Compound; Space group; System; Functional; Remark; Result; measured
HgZn4Te5; I-4m2; shear strain of +3.6% between the [100] and [001] directions; r2SCAN meta-GGA; -; softest optical mode frequency at q = 0 (negative if unstable) 23.87 cm⁻¹; -
Ba2Y2AgAuSe2Te4; Amm2; -; vdW-DF3-opt1; -; mean atomic volume 29 A^3/atom; -
Ca2SnF8; C2/m; -; r2SCAN+D3(BJ)-ATM; -; "average high-frequency dielectric constant 2.172; long-wavelength refractive index n∞ averaged over polarisation directions 1.474"; -
L12 ZrAl3; Pm-3m; at 12 GPa; HSE06 hybrid DFT; without LO-TO splitting; highest phonon wavenumber at q = 0 (without LO–TO splitting) 383 cm⁻¹; -
YAgTeSe; Cmm2; -; r2SCAN+D3(BJ)-ATM; -; mean atomic volume 27 A^3/atom; -
Co3Si; P63/mmc; uniaxially strained by +1.2% along [0001]; r2SCAN meta-GGA; -; mean atomic volume 10 A^3/atom; -
MgZn4SeTe4; Imm2; uniaxially strained by +1.2% along [001]; r2SCAN meta-GGA; -; "softest optical mode frequency at q = 0 (negative if unstable) 38.76 cm⁻¹; average high-frequency dielectric constant 6.951; long-wavelength refractive index n∞ averaged over polarisation directions 2.636"; -
NbCdBr4; C2/m; -; HISS+SOC; -; electronic density of states near the Fermi level (within about 0.2 eV) 0.117 states/eV per atom; -
K2Mg2PBi; P4mm; -; DFT (PBEsol); -; bulk modulus K 26 GPa; -
LiHfIrSn; F-43m; -; r2SCAN meta-GGA; -; "theoretical density 12.48 g cm⁻³; average nearest-neighbor distance 2.779 Å; cell parameter a 6.417 Å; mean bond length between the Sn site and its 8 nearest neighbours 2.779 Å"; -
rock-salt SnTe; Fm-3m; +1% uniaxial strain along [110]; HSE06 hybrid DFT; -; "calculated minimum vertical band gap 0.303 eV; E_strain 1.938 meV atom⁻¹; uniaxial stress σ (positive in tension) 1.662 GPa"; unstrained SnTe (NaCl type, Fm-3m): band gap 0.3 eV
NbMoAg2Al4; P-4m2; using the NbMoCu2Al4 cell parameters; r2SCAN meta-GGA; -; resistivity ρ at 300 K 40 μΩ-cm; -
HgBeZnTe3; P3m1; -; TASK; -; mh* (harmonic average over directions) 0.295 m_0; -
SrHOI; P63mc; -3% (0001) biaxial strain, out-of-plane dimension fixed; r2SCAN meta-GGA; -; "average nearest-neighbor distance 1.857 Å; minimum first-shell distance around I 3.012 Å; first-shell I bond distance (max.) 3.809 Å"; -
Zn2In3AlO8; R-3m; -; r2SCAN+rVV10; -; mean atomic volume 12 A^3/atom; -
InHOSe; P21/m; -; r2SCAN meta-GGA; -; mean atomic volume 17 A^3/atom; -